DFT results

Calculations on Ag₃SbO₄ (P4̄3n) (uniaxial strain ∥ [110]: +2%, transverse dimensions constant) with r2SCAN yield a mean NN distance of 2.059 angstrom, a shortest Sb nearest-neighbour distance of 1.895 angstrom and a maximum first-shell bond length around antimony of 1.904 angstrom.
With r2SCAN, we obtain for Mg₅CdO₆ (P3̄m1) (cell parameters taken from Mg₅ZnO₆) a mean NN distance of 2.089 angstrom and an average Cd-site bond length (6 nearest neighbors) of 2.276 angstrom.
Calculations on In₅Al₂P₄As₃ (R3m) (cell parameters taken from Ga₅Al₂P₄As₃) with r2SCAN yield a mean NN distance of 2.372 angstrom and an average In-site bond length (4 nearest neighbors) of 2.436 angstrom.
With r2SCAN, we obtain for Ta₂ZnAl (I4/mmm) (cell parameters taken from Ta₂AuAl) a mean NN distance of 2.767 angstrom and an average Zn-site bond length (12 nearest neighbors) of 2.880 angstrom.